First-principles data

Crystal & Symmetry & Functional & Remark & net spin moment [μ_B/atom] \\
\hline
Mg$_{2}$RhIn$_{2}$ & No. 139 & DFT (r2SCAN) & - & 0.00 \\
Hg$_{2}$Sn$_{3}$F$_{14}$ & No. 87 & DFT (r2SCAN) & - & 0.00 \\
Cs$_{2}$AlH$_{5}$ & No. 123 & B3LYP & - & 0.00 \\
Zn$_{8}$Ti$_{3}$SnO$_{16}$ & No. 6 & DFT (r2SCAN) & - & 0.00 \\
Lu$_{2}$O(CO$_{3}$)$_{2}$ & No. 84 & DFT (r2SCAN) & - & 0.00 \\
K$_{3}$NbWO$_{7}$ & No. 58 & r2SCAN+rVV10 & - & 0.00 \\
Sr$_{2}$Mg$_{2}$Hg & No. 71 & DFT (r2SCAN) & - & 0.00 \\
Sc$_{2}$TaAlC$_{2}$ & No. 194 & DFT (r2SCAN) & - & 0.00 \\
SrRu$_{2}$As$_{2}$ & No. 139 & DFT (r2SCAN) & - & 0.00 \\
YbZnSi & No. 187 & DFT (r2SCAN) & the magnetic order is undecided & 0.09 \\
YFe$_{2}$B$_{2}$ & No. 139 & DFT-PBEsol & - & 0.00 \\
Ga$_{2}$Se$_{2}$S & No. 9 & r2SCAN+rVV10 & - & 0.00 \\